First-principles data

FePtSi in P63/mmc; r2SCAN; electronic DOS in a window of about ±0.2 eV centered on the Fermi energy: 0.647 states/eV per atom; spin polarization near the Fermi level: -59.76 %; maximum spin magnetic moment on a single atom: 2.941 Bohr magnetons
Zr2O in P-3m1, on the lattice of Ti2O; HSE06; electronic DOS in a window of about ±0.2 eV centered on the Fermi energy: 0.217 states/eV per atom; mean Fermi velocity ⟨vF⟩: 6.664 10⁵ m/s
Pd3SeS3Te2 in P3m1, #156, on the lattice of Pt3SeS3Te2; SCAN; electronic DOS in a window of about ±0.2 eV centered on the Fermi energy: 0.414 states/eV per atom
Mg2TiNbIr2Zn2 in P-4m2, #115; PBEsol; electronic DOS in a window of about ±0.2 eV centered on the Fermi energy: 0.627 states/eV per atom; Hill shear modulus: 53.83 GPa; Young's modulus (Voigt–Reuss–Hill average): 144.9 GPa; C11: 250.8 GPa; C12: 80.03 GPa; C13: 138.5 GPa